Calculated properties

r²SCAN gives GeS2 in P3121, trigonal (+1.5% biaxial strain in the (0001) plane, other dimensions held) an energy relative to the unstrained cell of 2.172 meV/atom and a mean in-plane stress, positive in tension of 0.960 GPa.
PET-OMAD-S (machine-learned potential) gives PtAu4 in I4/m, tetragonal (-0.75% biaxial strain in the (100) plane) an energy relative to the unstrained cell of 0.588 meV/atom and a mean in-plane stress, positive in tension of -0.779 GPa.
GGA-PBEsol gives CsCl2 in I4/mmm, tetragonal (-1% uniaxial strain along [100]) an energy relative to the unstrained cell of 0.140 meV/atom and a uniaxial stress, positive in tension of -0.119 GPa.
r²SCAN gives Al4PAs3 in R3m, rhombohedral (+1% biaxial strain in the (0001) plane) an energy relative to the unstrained cell of 2.454 meV/atom and a mean in-plane stress, positive in tension of 1.750 GPa.
SevenNet-l3i5 (machine-learned potential) predicts that ZnAl2Se4 in P-42m, tetragonal (+1.5% uniaxial strain along [110], other dimensions held) has an energy relative to the unstrained cell of 1.502 meV/atom and a uniaxial stress, positive in tension of 1.290 GPa.
PET-OMat-S (machine-learned potential) predicts that Nb8Ag in I4/mmm (-1% biaxial strain in the (001) plane) has an energy relative to the unstrained cell of 2.318 meV/atom and a mean in-plane stress, positive in tension of -2.060 GPa.
GGA-PBEsol gives KRhSe2 in R3m, rhombohedral (+3% biaxial strain in the (0001) plane) an energy relative to the unstrained cell of 15.51 meV/atom and a mean in-plane stress, positive in tension of 3.581 GPa.
GGA-PBEsol gives geikielite (MgTiO3) in R-3, rhombohedral (-1.5% uniaxial strain along [0001]) an energy relative to the unstrained cell of 1.814 meV/atom and a uniaxial stress, positive in tension of -3.507 GPa.
SevenNet-l3i5 (machine-learned potential) predicts that MgIn2HfO6 in R3 (-1.5% uniaxial strain along [11-20]) has an energy relative to the unstrained cell of 1.546 meV/atom and a uniaxial stress, positive in tension of -2.614 GPa.
PET-MAD-S 1.6 (machine-learned potential) predicts that PbCdSn2Se4 in P2/m, monoclinic (+0.75% uniaxial strain along [100]) has an energy relative to the unstrained cell of 0.241 meV/atom and a uniaxial stress, positive in tension of 0.386 GPa.
N12 gives Pb5SnTe6 in C2/m (+0.75% biaxial strain in the (100) plane) an energy relative to the unstrained cell of 0.620 meV/atom and a mean in-plane stress, positive in tension of 0.436 GPa.
r²SCAN gives wurtzite ZnSe (+1% uniaxial strain along [11-20], other dimensions held) an energy relative to the unstrained cell of 0.744 meV/atom and a uniaxial stress, positive in tension of 1.039 GPa.
r²SCAN gives InGa4P4Sb in R3m, rhombohedral (+2.25% shear strain between [11-20] and [1-100]) an energy relative to the unstrained cell of 1.767 meV/atom and a shear stress of 1.098 GPa.
GGA-PBEsol predicts that La2Zn2PSbO2 in P4mm, tetragonal (+3% uniaxial strain along [100], other dimensions held) has an energy relative to the unstrained cell of 7.729 meV/atom and a uniaxial stress, positive in tension of 4.145 GPa.
r²SCAN+SOC gives Rb2Cu2HfS4 in C222, orthorhombic (+1.5% uniaxial strain along [001]) an energy relative to the unstrained cell of 1.145 meV/atom and a uniaxial stress, positive in tension of 1.005 GPa.
GFN1-xTB (tight binding) gives h-BN in P63/mmc, hexagonal (-2.4% biaxial strain in the (0001) plane) an energy relative to the unstrained cell of 38.48 meV/atom and a mean in-plane stress, positive in tension of -29.18 GPa.